Calculated properties

In the lab, AuSn2 (Pbca) shows a band gap of 0 eV (a metal, no gap). Within DFT-PBE, AuSn2 [Fm-3m] is found to have a computed band gap of 0.00 eV.
Within DFT (LDA), tetragonal LiKTe [#129] is found to have a computed band gap of 2.37 eV.
cubic ordered HgTe0.75S0.25 [#215] was studied in DFT-r2SCAN, where its computed band gap equals 0.00 eV.
Experiment gives unstrained BN (cubic, F-43m) a band gap of 6.36 eV (indirect). Within RPBE, cubic BN (+2% (111) biaxial strain) is found to have a computed band gap of 4.48 eV.
Within r²SCANh, cubic Na2Te [#225] is found to have a computed band gap of 3.18 eV.
Within GW (G₀W₀@PBE), rhombohedral AlBN2 [#160] (-3% (11-20) biaxial strain) is found to have a computed band gap of 4.48 eV.
Within PBEsol+SOC, orthorhombic ordered Nb0.5Ta0.5W [#35] is found to have a computed band gap of 0.00 eV.
Within HSE06@PBE, trigonal Mg2CaSb2 [#164] is found to have a computed band gap of 1.33 eV.